First-principles data

Se1 Ta1 Te1 (R3m)
functional: PBE+D3(BJ)
remark: doubtful
density of states within about 0.4 eV of the Fermi energy: 0.682 states/eV per atom